Calculated properties

Within PBEsol on rescaled r2SCAN geometries, a substrate-free layer, 0.57 nm thick, parallel to the (001) plane of tantalum monophosphide (TaP) [I4_1md] (asymmetric slab of 4 atomic layers, ordered N adlayer (9 atoms/nm²) on the Ta-terminated top surface, 300 K, transport along the higher-conductivity in-plane <100> direction) (remark: not checked against measurements; for the clean film: functionals differ widely on its moments) is found to have a ratio to the clean film's ballistic conductance (along the same crystal direction) of 1.33.